Calculated properties

[WC] ordered In₀.₅Ga₀.₅S, 2D sheet, +1% biaxial strain in its plane: CBM effective mass = 0.21 m_e
[DFT-PBE] AuGaBr₄, 2D sheet, on the lattice of AgGaBr4 (remark: doubtful): CBM effective mass = 0.77 m_e